First-principles data

AlN (aluminium nitride), palladium substituting for aluminum (Pd_Al), charge +1, spin 1, about C3v symmetry, nucleus: Al with 4 N at 1.88 to 1.98 Å, 4.82 Å from the atom with the most spin | HSE06 | quadrupole coupling eQVzz/h of ²⁷Al 7.23 MHz | field-gradient asymmetry η 0.00 | net spin on the atom (in its Voronoi cell) 0.001 electrons